Within DFT-PBEsol, the (110) facet of Sr2MgZn in No. 123 (film thickness 11.0 Å) (remark: doubtful) is found to have an average DOS within approximately ±0.2 eV of the Fermi level of 0.959 states/eV per atom.